Computed values

Compound  Symmetry  Case  Theory  Remark  Result
PtSe3TaTe  Cm, #8  two-dimensional (2D) nanosheet, 4 layers  DFT (LDA)  -  calculated band gap Eg 0.0 eV
CoMn2O6  P-31m, #162  -  rVV10  doubtful; without LO-TO splitting  top zone-centre optical mode 581 1/cm
TiMn2S6  C2/m  sheet, 1 layer  TM  -  max. atomic spin moment ms 2.870 Bohr magnetons
(100) epsilon-Ag3Sn surface  Pmmn, #59  7.2 Å film  DFT (PBEsol)  doubtful  mean density of states in a window of roughly ±0.2 eV centred on EF 0.306 states/eV per atom